DFT results

compound & symmetry & functional & remark & ΔH$_{mix}$ relative to CdCN$_{2}$ (R-3m) and ZnCN$_{2}$ (R-3m) [meV/atom] \\
\hline
Cd$_{2}$ZnC$_{3}$N$_{6}$ & C2/m, monoclinic & MS-B86bl & - & 9.131 \\
ordered Zn$_{0.5}$Cd$_{0.5}$CN$_{2}$ & P2/m, monoclinic & HSE06 & doubtful: it includes the strain energy of another functional's geometry & 17.60 \\